Computed values

gas-phase reaction SiCl(CH3)3 + SiH(OSiH3)3 → Si(CH3)3(Si(OSiH3)3) + HCl, second reactant: a molecular model of a hydride; surface modeled: silica by transition-state theory with Eckart tunneling on ωB97M-V//ωB97X-D3(BJ) (remark: not checked against measurements) -> log₁₀ of the rate coefficient in cm³ molecule⁻¹ s⁻¹ at 100 °C in the high-pressure limit -47.2, log₁₀ of the rate coefficient in cm³ molecule⁻¹ s⁻¹ at 200 °C in the high-pressure limit -40.3, log₁₀ of the rate coefficient in cm³ molecule⁻¹ s⁻¹ at 300 °C in the high-pressure limit -35.8, log₁₀ of the rate coefficient in cm³ molecule⁻¹ s⁻¹ at 400 °C in the high-pressure limit -32.6
the gas-phase insertion MoO2I2 + SiCl2 → MoO2(SiCl2I)I by transition-state theory with Eckart tunneling on r²SCAN-D4//ωB97X-D3(BJ) (remark: the same calculation in ωB97M-V missed its lab check on rates; a lower saddle may exist; overstated, as the saddle lies below the reactants; may be far slower at low pressure) -> log₁₀ of the rate coefficient in cm³ molecule⁻¹ s⁻¹ at 100 °C in the high-pressure limit -9.6, log₁₀ of the rate coefficient in cm³ molecule⁻¹ s⁻¹ at 200 °C in the high-pressure limit -9.6, log₁₀ of the rate coefficient in cm³ molecule⁻¹ s⁻¹ at 300 °C in the high-pressure limit -9.5, log₁₀ of the rate coefficient in cm³ molecule⁻¹ s⁻¹ at 400 °C in the high-pressure limit -9.8
gas-phase silylation Rh(EtCp)(CO)2 + SiH4 → Rh(SiH3)(CO)2 + EtCpH, EtCpH: 1-ethylcyclopentadiene by transition-state theory with Eckart tunneling on r²SCAN-D4//ωB97X-D3(BJ) (remark: not checked against measurements; part of the path wasn't followed, so the barrier may be higher) -> log₁₀ of the rate coefficient in cm³ molecule⁻¹ s⁻¹ at 100 °C in the high-pressure limit -30.2, log₁₀ of the rate coefficient in cm³ molecule⁻¹ s⁻¹ at 200 °C in the high-pressure limit -26.6, log₁₀ of the rate coefficient in cm³ molecule⁻¹ s⁻¹ at 300 °C in the high-pressure limit -24.2, log₁₀ of the rate coefficient in cm³ molecule⁻¹ s⁻¹ at 400 °C in the high-pressure limit -22.4
gas-phase reaction Si(OCH3)3(CH2CH2CH3) + Si(OH)(CH3)(OSiH3)2 → Si(CH3)(OSiH3)2(OSi(OCH3)2(CH2CH2CH3)) + CH3OH, second reactant: a molecular model of a silanol beside a methyl; surface modeled: a low-k organosilicate by transition-state theory with Eckart tunneling on r²SCAN-D4//ωB97X-D3(BJ) (remark: not checked against measurements) -> log₁₀ of the rate coefficient in cm³ molecule⁻¹ s⁻¹ at 100 °C in the high-pressure limit -25.9, log₁₀ of the rate coefficient in cm³ molecule⁻¹ s⁻¹ at 200 °C in the high-pressure limit -24.4, log₁₀ of the rate coefficient in cm³ molecule⁻¹ s⁻¹ at 300 °C in the high-pressure limit -23.3, log₁₀ of the rate coefficient in cm³ molecule⁻¹ s⁻¹ at 400 °C in the high-pressure limit -22.5
gas-phase reaction Si(CH3)3(N(CH3)2) + Si(OH)(OSiH3)3 → Si(OH)(CH3)3 + Si(OSiH3)3(N(CH3)2), second reactant: a molecular model of a lone silanol; surface modeled: silica by transition-state theory with Eckart tunneling on ωB97M-V//ωB97X-D3(BJ) (remark: not checked against measurements; part of the path wasn't followed, so the barrier may be higher) -> log₁₀ of the rate coefficient in cm³ molecule⁻¹ s⁻¹ at 100 °C in the high-pressure limit -29.7, log₁₀ of the rate coefficient in cm³ molecule⁻¹ s⁻¹ at 200 °C in the high-pressure limit -27.5, log₁₀ of the rate coefficient in cm³ molecule⁻¹ s⁻¹ at 300 °C in the high-pressure limit -26.0, log₁₀ of the rate coefficient in cm³ molecule⁻¹ s⁻¹ at 400 °C in the high-pressure limit -24.9
homogeneous gas-phase protolytic reaction between MoO₂Cl₂ and H₂O₂ producing MoO₂(OOH)Cl and HCl by transition-state theory with Eckart tunneling on CCSD(T)//ωB97X-D3(BJ) (remark: the same calculation in ωB97M-V missed its lab check on rates; its basis overbinds saddles with such heavy atoms, so the barrier is probably too low) -> log₁₀ of the rate coefficient in cm³ molecule⁻¹ s⁻¹ at 100 °C in the high-pressure limit -20.5, log₁₀ of the rate coefficient in cm³ molecule⁻¹ s⁻¹ at 200 °C in the high-pressure limit -19.2, log₁₀ of the rate coefficient in cm³ molecule⁻¹ s⁻¹ at 300 °C in the high-pressure limit -18.4, log₁₀ of the rate coefficient in cm³ molecule⁻¹ s⁻¹ at 400 °C in the high-pressure limit -17.8
the gas-phase abstraction HfI4 + H → HfI3 + HI by transition-state theory with Eckart tunneling on ωB97M-V//ωB97X-D3(BJ) (remark: not checked against measurements; a lower saddle may exist; part of the path wasn't followed, so the barrier may be higher; strong spin-orbit coupling is left out) -> log₁₀ of the rate coefficient in cm³ molecule⁻¹ s⁻¹ at 100 °C in the high-pressure limit -15.1, log₁₀ of the rate coefficient in cm³ molecule⁻¹ s⁻¹ at 200 °C in the high-pressure limit -13.8, log₁₀ of the rate coefficient in cm³ molecule⁻¹ s⁻¹ at 300 °C in the high-pressure limit -13.0, log₁₀ of the rate coefficient in cm³ molecule⁻¹ s⁻¹ at 400 °C in the high-pressure limit -12.4
gas-phase reaction RuO4 + Si(CH3)(OSiH3)3 → RuO3(OSi(OSiH3)3)(CH3), second reactant: a molecular model of a methyl; surface modeled: a low-k organosilicate by transition-state theory with Eckart tunneling on r²SCAN-D4//ωB97X-D3(BJ) (remark: not checked against measurements; spin-contaminated) -> log₁₀ of the rate coefficient in cm³ molecule⁻¹ s⁻¹ at 100 °C in the high-pressure limit -45.7, log₁₀ of the rate coefficient in cm³ molecule⁻¹ s⁻¹ at 200 °C in the high-pressure limit -39.2, log₁₀ of the rate coefficient in cm³ molecule⁻¹ s⁻¹ at 300 °C in the high-pressure limit -34.9, log₁₀ of the rate coefficient in cm³ molecule⁻¹ s⁻¹ at 400 °C in the high-pressure limit -31.8
homogeneous gas-phase protolytic reaction between SiHCl₃ and HN(CH₃)₂ producing SiCl₃N(CH₃)₂ and H₂ by transition-state theory with Eckart tunneling on r²SCAN-D4//ωB97X-D3(BJ) (remark: the same calculation in ωB97M-V missed its lab check on rates) -> log₁₀ of the rate coefficient in cm³ molecule⁻¹ s⁻¹ at 100 °C in the high-pressure limit -29.2, log₁₀ of the rate coefficient in cm³ molecule⁻¹ s⁻¹ at 200 °C in the high-pressure limit -26.3, log₁₀ of the rate coefficient in cm³ molecule⁻¹ s⁻¹ at 300 °C in the high-pressure limit -24.3, log₁₀ of the rate coefficient in cm³ molecule⁻¹ s⁻¹ at 400 °C in the high-pressure limit -22.9
gas-phase ligand-exchange reaction WF₆ + AlH₃ → WHF₅ + AlH₂F by transition-state theory with Eckart tunneling on PW6B95-D3(BJ)//ωB97X-D3(BJ) (remark: not checked against measurements; overstated, as the saddle lies below the reactants; the pair may be trapped as a complex) -> log₁₀ of the rate coefficient in cm³ molecule⁻¹ s⁻¹ at 100 °C in the high-pressure limit -12.5, log₁₀ of the rate coefficient in cm³ molecule⁻¹ s⁻¹ at 200 °C in the high-pressure limit -12.5, log₁₀ of the rate coefficient in cm³ molecule⁻¹ s⁻¹ at 300 °C in the high-pressure limit -12.4, log₁₀ of the rate coefficient in cm³ molecule⁻¹ s⁻¹ at 400 °C in the high-pressure limit -12.3
gas-phase ligand-exchange reaction HfF₄ + SiH₂Cl₂ → HfHF₃ + SiHCl₂F by transition-state theory with Eckart tunneling on ωB97M-V//ωB97X-D3(BJ) (remark: not checked against measurements) -> log₁₀ of the rate coefficient in cm³ molecule⁻¹ s⁻¹ at 100 °C in the high-pressure limit -24.0, log₁₀ of the rate coefficient in cm³ molecule⁻¹ s⁻¹ at 200 °C in the high-pressure limit -22.0, log₁₀ of the rate coefficient in cm³ molecule⁻¹ s⁻¹ at 300 °C in the high-pressure limit -20.7, log₁₀ of the rate coefficient in cm³ molecule⁻¹ s⁻¹ at 400 °C in the high-pressure limit -19.8
gas-phase reaction Hf(N(CH3)2)3Cp + Si(OH)(NH2)3 → Hf(OSi(NH2)3)(N(CH3)2)3 + CpH, second reactant: a molecular model of a silanol on nitride; surface modeled: silicon nitride by transition-state theory with Eckart tunneling on PW6B95-D3(BJ)//ωB97X-D3(BJ) (remark: not checked against measurements; another of the model's groups binds in the highest saddle, which may lie too low) -> log₁₀ of the rate coefficient in cm³ molecule⁻¹ s⁻¹ at 100 °C in the high-pressure limit -20.1, log₁₀ of the rate coefficient in cm³ molecule⁻¹ s⁻¹ at 200 °C in the high-pressure limit -19.6, log₁₀ of the rate coefficient in cm³ molecule⁻¹ s⁻¹ at 300 °C in the high-pressure limit -19.2, log₁₀ of the rate coefficient in cm³ molecule⁻¹ s⁻¹ at 400 °C in the high-pressure limit -18.9